DFT results

With hybrid DFT (HSE06), we obtain for Mg on Zn's site next to a vacancy of Zn in wurtzite ZnO (P63mc) (charge -1, spin 1/2, about Cs symmetry, nucleus: Zn with 4 O at 1.96 to 1.99 Å, 3.56 Å from the atom with the most spin, mean of 2 alike) (remark: the isotropic part lacks core polarization) a principal ⁶⁷Zn hyperfine value (smallest in size) of -0.81 MHz, a principal ⁶⁷Zn hyperfine value (middle in size) of -1.02 MHz and a principal ⁶⁷Zn hyperfine value (largest in size) of -1.08 MHz.

With hybrid DFT (HSE06), we obtain for a complex of an aluminum-for-zinc substitution and a zinc monovacancy in InGaZnO4 (P2/m) (Ga and Zn ordered in rows, charge 0, spin 1/2, about C1 symmetry, nucleus: Zn with 4 O at 1.97 to 2.00 Å, 2.0 Å from the atom with the most spin) (remark: this charge is never the stable one; the isotropic part lacks core polarization) a principal ⁶⁷Zn hyperfine value (smallest in size) of -14.1 MHz, a principal ⁶⁷Zn hyperfine value (middle in size) of -14.4 MHz and a principal ⁶⁷Zn hyperfine value (largest in size) of -17.4 MHz.

With hybrid DFT (HSE06), we obtain for a complex of a substitutional carbon impurity and a substitutional zinc impurity in Si (charge 0, spin 1, about C3v symmetry, nucleus: Zn with 1 C at 2.08 Å and 3 Si at 2.55 to 2.56 Å, part of the defect, 2.55 Å from the atom with the most spin) (remark: the isotropic part lacks core polarization) a principal ⁶⁷Zn hyperfine value (smallest in size) of -18.5 MHz, a principal ⁶⁷Zn hyperfine value (middle in size) of -18.5 MHz and a principal ⁶⁷Zn hyperfine value (largest in size) of -30.6 MHz.